DFT results

formula; symmetry; system; theory; calculated E_g^dir [eV]
rhombohedral SrCaNI(11-20) surface; R-3m; 5.8 Å film; HSE06; 1.214
triclinic BaSiTe3; P-1; -; HSE06; 1.988
trigonal YAgS2(11-20) surface; P3m1; 8.0 Å film; HISS; 3.836
monoclinic PbCd2Se3(010) surface; C2/c; 12.3 Å film; HSE06; 1.700
tetragonal KHI2(100) surface; I4/mcm; 3.9 Å film; HSE06; 5.005
tetragonal Cu2InAlTe4(100) surface; I-4; 15.2 Å film; PBEsol+D3(BJ); 1.045
rhombohedral LaZnPS(11-20) surface; R-3m; 10.8 Å film; HSE06; 1.960
tetragonal Cs2PtF4Cl2(100) surface; I4/mmm; 10.4 Å film; HSE12; 4.161
rhombohedral InGa4P5(11-20) surface; R3m; 5.9 Å film; HSE06; 1.327
KAl2NbO6; C2/c; (001) surface, 11.3 Å film; HISS+SOC; 4.630
triclinic Ca2MoN3(100) surface; P-1; 9.8 Å film; HSE06; 1.734
HfGeO4; P21212; (001) surface, 11.0 Å film; LDA; 1.941